Task: estimate the rev-vdW-DF2 result for manganese iron bromide (MnFeBr6) [R3, rhombohedral] (+3.6% biaxial strain in the (0001) plane).
Answer: net spin moment 0.1 μB per atom

Task: estimate the DFT (PBEsol) result for potassium iron chloride (KFeCl3) [Pnma, orthorhombic] (-0.75% biaxial strain in the (010) plane).
Answer: net spin moment 0.8 μB per atom

Q: What does PBE+U give for Mg2Mn2OF6 [Fd-3m, cubic]?
A: The net spin moment is 0.0 μB per atom.

Q: What does DFT (r2SCAN) give for vanadium bismuth oxide (V4Bi2O9) [Pbam, orthorhombic]?
A: The net spin moment is 0.5 μB per atom.

Task: estimate the vdW-DF2 result for intermetallic Mn2PtPd3Ni6 [Pmm2, orthorhombic].
Answer: net spin moment 1.0 μB per atom

Task: estimate the DFT (r2SCAN) result for manganese silicide (MnSi) [P213, cubic] (on the lattice of MnGe).
Answer: net spin moment 1.1 μB per atom
In the lab, unstrained MnSi (P213) shows a saturation moment per atom of 0.2 μB (magnetization measurement).

Q: What does PBE+D3(BJ) give for VMoSSeTe2 [P3m1, trigonal]?
A: The net spin moment is 0.1 μB per atom.

Task: estimate the DFT-LDA result for intermetallic MoCoNi [I4mm, tetragonal].
Answer: net spin moment 0.3 μB per atom

Task: estimate the DFT (PBE) result for NaLiNi2O4 [C2/m] (-1% biaxial strain in the (001) plane).
Answer: net spin moment 0.2 μB per atom

Q: What does DFT (PBE) give for palladium rhenium selenide (PdReSe4) [P3m1, trigonal] (at 0.5 GPa)?
A: The net spin moment is 0.2 μB per atom.

Q: What does r2SCAN+D3(BJ) give for MoVS2Te2 [P3m1, trigonal]?
A: The net spin moment is 0.2 μB per atom.

Task: estimate the DFT (PBEsol) result for manganese copper arsenide (MnCu7As4) [Amm2, orthorhombic] (on the lattice of MnCu7Sb4).
Answer: net spin moment 0.3 μB per atom

Task: estimate the DFT (PBEsol) result for CuVSSe [Pmm2, orthorhombic].
Answer: net spin moment 0.5 μB per atom

Q: What does PBE+U give for gadolinium manganese gallium germanide (GdMn6GaGe5) [P6mm, hexagonal]?
A: The net spin moment is 0.3 μB per atom.

Task: estimate the DFT (PBEsol) result for barium vanadium nickel oxide (Ba2VNiO6) [P4/mmm, tetragonal].
Answer: net spin moment 0.2 μB per atom

Task: estimate the DFT (r2SCAN) result for intermetallic CoTi [Pm-3m, cubic] (on the lattice of CoGa).
Answer: net spin moment 0.4 μB per atom